Calculated properties

CaPd2As2, (100) film, about 9 Å thick (on the ordered crystal's own axes), with Ge for the outermost As by PBEsol → work function 4.15 eV
MoNi4 (I4/m), (110) surface, 8.1 Å film by PBE → work function 4.55 eV
Re2AlB2 (Cmmm), (110) surface, 5.9 Å film by LDA → work function 5.11 eV
AuAg3, (0001) film, about 7 Å thick, with Cu for the outermost Ag by PBE → work function 4.78 eV
MoSi2-type Zr₂Pd(100) surface, 8.3 Å thick by PBEsol → work function 3.68 eV
Nb2C (P-3m1), (11-20) surface, 4.7 Å film by PBEsol → work function 3.57 eV
hexagonal close-packed titanium(0001) surface, 9.2 Å thick by LDA → work function 4.69 eV; vs lab value: work function 4.45 eV (hcp, (0001) face)
WSnO4 (Cmmm), (100) surface, 10.2 Å film by RPBE → work function 4.86 eV
orthorhombic HfTiN(100) surface (Cmmm), 13.9 Å thick by PBEsol → work function 3.64 eV
ZrV2N3 (P-3m1), (10-10) surface, 7.8 Å film by vdW-DF2 → work function 4.22 eV
monoclinic HfZrSe₂Te₂ (P2/m), free-standing 2D crystal, 1 ML by PBE+D3(BJ) → work function 4.91 eV
Ga2TeSe, Cd substituting for Ga (next to 1 Ga and 3 Te) in a sheet, 25% Cd by WC (remark: doubtful) → work function 5.52 eV